Formula & Symmetry & Functional & Formation enthalpy [eV/atom] \\
\hline
CsTaVS$_{5}$ & P$\bar{1}$, no. 2 & r2SCAN+rVV10 & -1.21 \\
BaSnI4 & C2/m & r2SCAN+rVV10 & -1.24 \\
Cs4NpO5 & I4 & r2SCAN+U & -2.25 \\
Ca$_{3}$PtIn$_{3}$Si$_{2}$ & P$\bar{6}$2m, no. 189 & DFT-r2SCAN & -0.68 \\
Co$_{5}$Ir & C2/m, no. 12 & DFT-r2SCAN & 0.02 \\
C20H17F5N2O2 & P1 & r2SCAN+rVV10 & -0.31 \\
LiBaGaSb$_{2}$ & I$\bar{4}$m2, no. 119 & r2SCAN+rVV10 & -0.80 \\
Li$_{4}$GaTaO$_{6}$ & C2, no. 5 & DFT-r2SCAN & -2.51 \\
TaRhIrGa & I$\bar{4}$m2, no. 119 & DFT-r2SCAN & -0.70 \\
Ir6ZnAl5 & Cmmm & DFT-r2SCAN & -0.95 \\
K2FeC4O4 & Fddd & DFT-r2SCAN & -0.98 \\
YRuCuSi$_{2}$ & I$\bar{4}$m2, no. 119 & DFT-r2SCAN & -0.72 \\
MgZr$_{2}$Se$_{4}$ & P2/m, no. 10 & DFT-r2SCAN & -1.50 \\
Rb$_{2}$Ta(IO$_{3}$)$_{6}$ & R$\bar{3}$, no. 148 & DFT-r2SCAN & -0.85 \\
CuMg30AlO32 & P4/mmm & DFT-r2SCAN & -2.90 \\
CaAuScTe3 & P21/m & r2SCAN+rVV10 & -1.22 \\